{"formula": "β-Si3N4(0001) surface terminated with 6.0 NH2 and 6.0 NH per nm²", "case": "band of the N-H stretch of weakly hydrogen-bonded NH bonded to two Si (3 modes per cell) at the reacting site before the step N-H* + HfI4 → N-HfI3* + HI, 1.5 nm² surface cell", "xc": "rev-vdW-DF2", "remark": "not checked against measurements", "IR band intensity per simulation cell (electric field along the surface normal) [km/mol]": 38}
{"formula": "amorphous In-Ga oxide (In:Ga = 1:1)", "case": "In atom (bonded to 5 O; 3.27 Å from the defect) at an O vacancy holding two H (charge 0; as two H on metals; the missing O was bonded to 2 In and 2 Ga; nearest metals Ga at 2.2 Å, Ga at 2.2 Å, In at 2.3 Å, In at 2.8 Å and In at 3.4 Å)", "xc": "r2SCAN", "remark": "such values missed their lab check, which had only other elements; a learned potential made the glass", "C_Q(¹¹⁵In) [MHz]": -80, "asymmetry parameter η of the electric field gradient tensor": 0.78}
{"formula": "reaction CCHCHCHC* → CHCHC* + CHC* on Al/Cu-terminated θ-CuAl2(101)", "xc": "rev-vdW-DF2", "remark": "the barrier may be too low, as DFT didn't follow the whole path", "C–C distance at the transition state (breaking bond) [angstrom]": 2.45, "imaginary frequency of the transition state (magnitude, rigid slab) [cm⁻¹]": 195, "q_ads(TS), net Bader charge [e]": -3.67, "zero-point vibrational energy correction to the forward reaction barrier [eV]": -0.11}
{"formula": "P at the Σ11(113)[1-10] STGB in bcc Mo", "case": "1.01 at/nm² of solute", "xc": "PBEsol", "remark": "the same calculation in r2SCAN missed its lab check", "energy change on moving the solute from its most stable bulk Mo site to the most stable segregation site (negative if bound) [eV]": -2.04}
{"formula": "the aqueous oxidation of the Si-Si bond of SiH(SiH3)F-SiH3 (a cluster model of silicon) by H2O2 with F⁻", "case": "3 further explicit waters, etchant at 1 mol/L, its parts already together, multistep oxidation", "xc": "LC-ωPBE-D3(BJ)/SMD//B3LYP-D4", "remark": "this method missed its lab check; the change with temperature is unreliable", "log10(k_Eyring/s⁻¹) per bond at 80 °C with 1 mol/L pre-associated etchant": 1.5}
{"formula": "amorphous 3:1:2 indium-gallium-zinc oxide", "case": "O atom (bonded to 3 In and 1 Zn; 3.41 Å from the defect) at an O vacancy (charge +2; the missing O was bonded to 1 In, 1 Ga and 1 Zn; nearest metals Zn at 1.8 Å, Ga at 2.0 Å, In at 2.6 Å, In at 3.3 Å and In at 3.4 Å)", "xc": "LAK on r²SCAN geometries", "remark": "such values missed their lab check; a learned potential made the glass; the structure isn't a minimum in HSE06", "electric quadrupole coupling constant C_Q of the O-17 nucleus [MHz]": 3.86}
{"formula": "otherwise clean GaN(10-10) slab with a single Sc atom in the nearest like top site that has no bond to the site", "case": "reaction H* + H* → H2(g) (recombinative desorption) at two bonded surface atoms (Ga-H and N-H), 1.32 nm² supercell", "xc": "transition-state theory on HSE06-D3(BJ)//r²SCAN+rVV10", "remark": "r2SCAN+rVV10 missed its lab check on barriers", "log10[k(700 °C)/s⁻¹]": 1.3, "log10[k(900 °C)/s⁻¹]": 3.4, "log10[k(1100 °C)/s⁻¹]": 4.9}
{"formula": "a-GaZnO (Ga:Zn = 1:1)", "case": "Zn atom (bonded to 4 O; 2.90 Å from the defect) (the higher in shift of 2 such) at interstitial H (charge -1; as H on metal; nearest metals Zn at 1.6 Å, Zn at 1.8 Å, Ga at 2.8 Å, Zn at 2.9 Å and Zn at 2.9 Å)", "xc": "r2SCAN", "remark": "not checked against measurements; a learned potential made the glass; usually not the lowest form at this charge; without the cell's charged background, about 0.2 eV higher per unit of positive charge; with the core hole its sign may differ", "Zn 1s XPS binding energy shift (initial-state approximation) referenced to the mean of all Zn sites in the defect-free film [eV]": 0.37, "defect-induced initial-state shift in the Zn 1s binding energy of the same atom [eV]": 0.05}
{"formula": "grain boundary diffusion of O along the Σ7 (321)[-111] symmetric tilt boundary in fcc Cu", "xc": "r2SCAN", "remark": "this method missed its lab check", "relative stability of substitutional O (energy above the lowest-energy O state there) [eV]": 0.12, "relative energy of interstitial O, referenced to the most stable O state there [eV]": 0.00}
{"formula": "m-zirconia", "case": "pair made of a Si atom occupying a Zr lattice site and a C atom occupying an O lattice site, charge +3, spin 1/2, on the O site with 3 Zr at a mean 2.09 Å, about C1 symmetry, nucleus: O with 1 C at 1.37 Å and 2 Zr at 2.14 to 2.21 Å, 1.37 Å from the atom with the most spin", "xc": "DD-PBE0 on HSE06 geometries", "Fermi contact hyperfine coupling a_iso of ¹⁷O [MHz]": -11.3, "¹⁷O anisotropic HFCC A_aniso (A∥ = A_iso + 2A_aniso) [MHz]": -13.0, "quadrupolar coupling constant χ of oxygen-17 [MHz]": -7.42, "Voronoi spin population of the atom [electrons]": 0.078}
{"formula": "amorphous 1:1:4 indium-gallium-zinc oxide", "case": "O atom (bonded to 1 Ga and 3 Zn; 2.83 Å from the defect) at an O vacancy holding one H (charge -1; as H on metal; the missing O was bonded to 1 Ga and 2 Zn; nearest metals Ga at 1.6 Å, Zn at 1.7 Å, Zn at 2.3 Å, Zn at 3.1 Å and Zn at 3.2 Å)", "xc": "HSE06 on r²SCAN geometries", "remark": "such values missed their lab check; a learned potential made the glass; metals trap two of the electrons, and in HSE06 such forms are almost never as stable as charge +1", "electric quadrupole coupling constant C_Q of the O-17 nucleus [MHz]": 2.58}
{"formula": "amorphous 3:1:1 indium-gallium-zinc oxide", "case": "In atom (with a share of the trapped electrons; neighbours O at 2.01, 2.15, 2.17 and 2.36 Å; nearest metal Ga at 2.63 Å; 1.63 Å from the defect) at an O vacancy with one H 4.0 Å away (charge -1; as H on metal; the missing O was bonded to 2 In and 2 Zn; the metals nearest to the vacant site are Ga at 1.6 Å, In at 1.6 Å, Zn at 2.1 Å, Ga at 3.2 Å and Zn at 3.4 Å)", "xc": "r²SCAN ΔSCF", "remark": "not checked against measurements; a learned potential made the glass; it may ionize in a larger cell; metals trap two of the electrons, and in HSE06 such forms are almost never as stable as charge +1; without the cell's charged background, about 0.2 eV higher per unit of positive charge", "core-electron binding energy shift ΔCEBE of In 3d from the In mean in the defect-free film [eV]": -0.78}